First-principles data

HSE06 predicts that Al on Hf's site next to interstitial F in monoclinic HfO2 (P21/c) (charge -1, spin 1/2, about C1 symmetry, nucleus: Hf with 7 O at 2.08 to 2.28 Å and 1 F at 2.12 Å, 2.19 Å from the atom with the most spin) (remark: this charge is never the stable one; the isotropic part lacks core polarization) has an isotropic component of the ¹⁷⁷Hf hyperfine tensor of -22.6 MHz and an axial part (A∥ − A_iso)/2 of the ¹⁷⁷Hf hyperfine tensor of -0.94 MHz.